Calculated properties

Q: What does r2SCAN+rVV10 give for Zn_5 on β-Si3N4(10-10) (4.5 NH2 nm⁻² and 4.5 NH nm⁻²) (putative global minimum, unreacted with the surface) (remark: this method missed its lab check; may include a change of the surface itself)?
A: The ΔE for detaching one adatom to infinite separation on the surface is 0.36 eV.